{"formula": "hexagonal lanthanum nickel antimonide (LaNiSb)", "sg": "P63/mmc", "xc": "r²SCAN", "calculated density [g/cc]": 7.42, "decomposition energy (negative if stable) [meV/atom]": 55, "crystal binding energy relative to isolated atoms [eV atom⁻¹]": 4.68, "Fermi-level density of states [per eV per atom]": 0.34}
{"formula": "monoclinic Ca1 I1 O2 Sb1", "sg": "P21/m", "xc": "r²SCAN", "calculated density [g/cc]": 4.79, "decomposition energy (negative if stable) [meV/atom]": 39, "crystal binding energy relative to isolated atoms [eV atom⁻¹]": 4.30}
{"formula": "MgZn2N2", "sg": "C2/c", "xc": "r²SCAN", "average volume per atom [Å³/atom]": 11}
{"formula": "SiMe(tBu)(iPr)(OMe), 240 °C", "xc": "PySCF (B3LYP, small basis)", "oxide-surface transition-state energy [eV]": 1.24, "surface reaction energy on oxide [eV]": -0.26, "log10 of the oxide selectivity": 5.80}